Crystal; Case; Theory; Result
the reactant complex of the gas-phase abstraction Ti(CH3)Cl3 + CH3 → Ti(CH3)Cl2 + CH3Cl; doublet; ωB97X-D3(BJ); "Ti-Cl internuclear distance for the bond broken in going from reactants to products 2.19 angstrom; Mayer bond order (MBO) of the Ti–Cl bond cleaved during the reaction 1.13; distance between the C and Cl atoms that become bonded in the reaction 3.31 angstrom; MBO of the C–Cl bond that forms in the reaction 0.00"
the gas-phase protolysis TiCpCl3 + HBr → TiCpBrCl2 + HCl; -; ωB97X-D3(BJ); "d(Ti-Cl) for the reacting bond of reactant 1 2.21 angstrom; Ti–Cl Mayer bond order in the first reactant (reacting bond) 1.14; Ti Hirshfeld charge (first reactant) 0.35 e; H–Br bond length (reacting bond, second reactant) 1.42 angstrom; Mayer bond order of the reacting H-Br bond in the second reactant 0.99"